[r2SCAN on HSE06 geometries] gallium mononitride, Li_Ga-O_N complex, charge 0, spin 1/2, about Cs symmetry, nucleus: Ga with 4 N at 1.93 to 1.95 Å, 1.94 Å from the atom with the most spin: ⁶⁹Ga quadrupole coupling constant = 10.8 MHz, local spin population from Voronoi analysis = -0.005 electrons